Computed values

[r²SCAN with independent particles and HSE06's gap, at 589 nm] chalcopyrite LGSe, gap: HSE06, wavelength: 589, thickness: 500: refractive index at 589 nm = 2.48, birefringence at 589 nm = 0.030
[r²SCAN with independent particles and HSE06's gap, at 589 nm] tetragonal calcium silicon nitride (CaSiN2) [I-42d], gap: HSE06, wavelength: 589, thickness: 500: refractive index at 589 nm = 2.13, birefringence at 589 nm = 0.024
[r²SCAN+rVV10 with independent particles and HSE06's gap, at 589 nm] trigonal AlSn2PO6 [P-31c], gap: HSE06, wavelength: 589, thickness: 500: refractive index at 589 nm = 2.17, birefringence at 589 nm = 0.122
[r²SCAN+D3 with independent particles and HSE06's gap, at 589 nm] Ti2N2BrCl [Pmmn], gap: HSE06, wavelength: 589, thickness: 500: refractive index at 589 nm = 2.78, birefringence at 589 nm = 0.668
[r²SCAN with independent particles and HSE06's gap, at 589 nm] tetragonal LaCu2BS4 [I-42m], gap: HSE06, wavelength: 589, thickness: 500: refractive index at 589 nm = 3.07, birefringence at 589 nm = 0.291
[r²SCAN+U with independent particles and HSE06's gap, at 589 nm] zinc-blende cobalt monoxide [F-43m], gap: HSE06, wavelength: 589, thickness: 500: refractive index at 589 nm = 2.15, birefringence at 589 nm = 0.024; vs experiment: CoO (Fm-3m): refractive index 2.3 (at 589 nm)
[r²SCAN+rVV10 with independent particles and HSE06's gap, at 589 nm] LiTaMoO6 [P21212], gap: HSE06, wavelength: 589, thickness: 500: refractive index at 589 nm = 2.22, birefringence at 589 nm = 0.105
[r²SCAN with independent particles and HSE06's gap, at 589 nm] filled skutterudite ThFe4P12, gap: HSE06, wavelength: 589, thickness: 500: refractive index at 589 nm = 5.38, birefringence at 589 nm = 0.000
[r²SCAN with independent particles and HSE06's gap, at 589 nm] Ca2CdAsP [Cmc21], gap: HSE06, wavelength: 589, thickness: 500: refractive index at 589 nm = 3.58, birefringence at 589 nm = 0.281
[r²SCAN+rVV10 with independent particles and HSE06's gap, at 589 nm] Tl2Ba2Se3 [R-3m], gap: HSE06, wavelength: 589, thickness: 500: refractive index at 589 nm = 2.84, birefringence at 589 nm = 0.077
[r²SCAN+D4 with independent particles and HSE06's gap, at 589 nm] LiLaP2Se6 [R3], gap: HSE06, wavelength: 589, thickness: 500: refractive index at 589 nm = 2.76, birefringence at 589 nm = 0.441